First-principles data

crystal  symmetry  case  functional  remark  result
Mn2Co3Ni3  P-4m2  -1% uniaxial strain along [001]  DFT (PBE)  -  DOS within ~0.2 eV of E_F 1.374 states/eV per atom; maximum local spin moment 2.892 Bohr magnetons; strain-induced change in total energy 0.379 meV per atom; uniaxial stress σ (positive in tension) -1.383 GPa
TaNbAsP  Imm2  +2% biaxial strain in the (001) plane, other dimensions held  DFT (PBE)  -  DOS within ~0.2 eV of E_F 0.184 states/eV per atom; strain-induced change in total energy 17.73 meV per atom; direction-averaged in-plane stress σ_ip (positive for tension) 8.294 GPa
LaPd₂Sn  No. 123  -  r2SCAN meta-GGA  -  DOS within ~0.2 eV of E_F 0.495 states/eV per atom; shear modulus (VRH average) 17.04 GPa; VRH-averaged elastic modulus E 48.16 GPa; elastic modulus C11 140.4 GPa; elastic modulus C12 86.20 GPa; elastic modulus C13 73.53 GPa
CTaTi  No. 156  -  DFT (PBEsol)  -  DOS within ~0.2 eV of E_F 0.963 states/eV per atom; average band velocity magnitude at E_F 2.718 10⁵ m/s; isotropically averaged Drude plasma energy 4.368 eV; in-plane Drude plasma frequency 4.343 eV; direction-averaged ρλ 8.018 10⁻¹⁶ Ω m²; ρ_0λ within the basal plane 8.055 10⁻¹⁶ Ω m²
HfS₄Sn  No. 115  -  DFT (PBE)  doubtful  DOS within ~0.2 eV of E_F 0.116 states/eV per atom
NbSi₄Zr₃  No. 47  -  DFT-LDA  -  DOS within ~0.2 eV of E_F 0.446 states/eV per atom
WSnTe4  P3m1  -  optB88-vdW  -  DOS within ~0.2 eV of E_F 0.522 states/eV per atom
Al₃Cu₂Ir  No. 42  on the lattice of CoCu2Al3  DFT (PBEsol)  -  DOS within ~0.2 eV of E_F 0.345 states/eV per atom
Si₄TaTi₂Zr  No. 65  -1% uniaxial strain along [100]  DFT (PBEsol)  -  DOS within ~0.2 eV of E_F 0.574 states/eV per atom; strain-induced change in total energy 0.839 meV per atom; uniaxial stress σ (positive in tension) -1.497 GPa
4H-Ag  -  started as P63/mmc  SCC-DFTB (tight binding)  -  DOS within ~0.2 eV of E_F 0.346 states/eV per atom; average band velocity magnitude at E_F 11.29 10⁵ m/s; relative total energy (R3̄m phase taken as zero) -0.82 meV per atom
O₆RuSr₂Ti  No. 123  at 2 GPa  DFT (PBE)  -  DOS within ~0.2 eV of E_F 0.343 states/eV per atom
NTiW  No. 8  -1.5% biaxial strain in the (001) plane  DFT (PBEsol)  -  DOS within ~0.2 eV of E_F 0.359 states/eV per atom; strain-induced change in total energy 8.451 meV per atom; direction-averaged in-plane stress σ_ip (positive for tension) -7.602 GPa
Ba2MnNiO6  P4/mmm  -0.5% uniaxial strain along [110]  DFT (PBEsol)  -  DOS within ~0.2 eV of E_F 0.974 states/eV per atom; spin polarization around the Fermi energy 3.21 %; maximum local spin moment 2.312 Bohr magnetons
SSeV  No. 187  -  PBE+D3(BJ)  -  DOS within ~0.2 eV of E_F 0.492 states/eV per atom; spin polarization around the Fermi energy -26.87 %; maximum local spin moment 0.754 Bohr magnetons
C15 CaAl2  Fd-3m  -  DFT (PBE)  -  DOS within ~0.2 eV of E_F 0.455 states/eV per atom
AlInNSb  No. 6  +1.6% biaxial strain in the (001) plane, other dimensions held  PBE+D3(BJ)  -  DOS within ~0.2 eV of E_F 0.298 states/eV per atom; strain-induced change in total energy 5.625 meV per atom; direction-averaged in-plane stress σ_ip (positive for tension) 2.845 GPa
CuFInN  No. 160  -  PBE+D3(BJ)  -  DOS within ~0.2 eV of E_F 0.226 states/eV per atom; average band velocity magnitude at E_F 1.922 10⁵ m/s
InLiO  P4/mmm  -  DFT-LDA  -  DOS within ~0.2 eV of E_F 0.146 states/eV per atom
ordered PtSi₀.₂₅Ge₀.₇₅  No. 6  +3% biaxial strain in the (001) plane  LDA+SOC  -  DOS within ~0.2 eV of E_F 0.279 states/eV per atom
As₃In₄N  No. 25  +2% biaxial strain in the (010) plane  DFT-LDA  doubtful: the average over energy may be far from the value at the Fermi level itself, and can even change the other way  DOS within ~0.2 eV of E_F 0.057 states/eV per atom
ordered Ta₀.₅Nb₀.₅P  No. 187  -  DFT (PBE)  -  DOS within ~0.2 eV of E_F 0.179 states/eV per atom; average band velocity magnitude at E_F 3.769 10⁵ m/s; shear modulus (VRH average) 120.9 GPa; VRH-averaged elastic modulus E 300.0 GPa; elastic modulus C11 278.5 GPa; elastic modulus C12 111.7 GPa
NaTl-type CdLi  -  -  DFT (PBE)  -  DOS within ~0.2 eV of E_F 0.326 states/eV per atom; average band velocity magnitude at E_F 10.39 10⁵ m/s
Nb3Ni3SnGeSi2  Pm  -  rev-vdW-DF2  -  DOS within ~0.2 eV of E_F 0.617 states/eV per atom
Co₄ScSi  No. 187  -  DFT (PBE)  -  DOS within ~0.2 eV of E_F 1.157 states/eV per atom; spin polarization around the Fermi energy -59.79 %; maximum local spin moment 1.410 Bohr magnetons